- FeCoB2 in Amm2: WC net magnetization 0.16 μB/atom
- Mn2AsP in Pmc21, 1 + 1 superlattice: DFT-r2SCAN net magnetization 0.90 μB/atom